HSE06 predicts that O vacancy with 2 added F atoms near the amorphous HfO2/amorphous In2O3 interface (depth in a-HfO2 = 0.0 Å, relative to interface 1) (remark: one site in one model; a lower structure may be missing; includes a wider rearrangement of the stack; not checked against measurements) has a binding energy (positive if bound) relative to 2 free F atoms (Fermi level at the VBM of amorphous In2O3) of 4.72 eV, a binding energy (positive if bound) relative to 2 free F atoms (Fermi level at mid-gap of amorphous In2O3) of 6.75 eV and a binding energy (positive if bound) relative to 2 free F atoms (Fermi level at the CBM of amorphous In2O3) of 8.79 eV.
HSE06 predicts that O vacancy with 2 added F atoms near the amorphous Al2O3/amorphous InGaZnO4 interface (depth in a-InGaZnO4 = 0.7 Å, relative to interface 2) (remark: one site in one model; not checked against measurements) has a binding energy (positive if bound) relative to 2 free F atoms (charge +1 before and after) of 9.97 eV and a binding energy (positive if bound) relative to 2 free F atoms (charge 0 before and after) of 10.50 eV.
r²SCAN predicts that O vacancy with 2 added F atoms near the amorphous HfO2/amorphous InGa3Zn2O8 interface (depth in a-HfO2 = 0.1 Å, relative to interface 2) (remark: one site in one model; includes a wider rearrangement of the stack; not checked against measurements) has a binding energy (positive if bound) relative to 2 free F atoms (charge +1 before and after) of 8.97 eV.
HISS predicts that V_O + 2 F near the amorphous SiO2/amorphous InGaZnO4 interface, model 2 (depth in a-InGaZnO4 = 0.5 Å, relative to interface 2) (remark: one site in one model; the defect moves or rebonds away from this site; a lower structure may be missing; not checked against measurements) has a binding energy (positive if bound) relative to 2 free F atoms (Fermi level at the VBM of amorphous InGaZnO4) of 2.98 eV, a binding energy (positive if bound) relative to 2 free F atoms (Fermi level at mid-gap of amorphous InGaZnO4) of 6.54 eV and a binding energy (positive if bound) relative to 2 free F atoms (Fermi level at the CBM of amorphous InGaZnO4) of 10.09 eV.
HISS gives O vacancy with 2 added F atoms near the amorphous HfO2/amorphous In3GaZn2O8 interface (depth in a-In3GaZn2O8 = 2.9 Å, relative to interface 1) (remark: one site in one model; not checked against measurements) a binding energy (positive if bound) relative to 2 free F atoms (charge 0 before and after) of 9.93 eV and a binding energy (positive if bound) relative to 2 free F atoms (Fermi level at the CBM of amorphous In3GaZn2O8) of 9.93 eV.